First-principles data

At the r²SCAN level, orthorhombic FeB2 in No. 62 shows an ion-clamped dielectric constant (r²SCAN) of 30.37.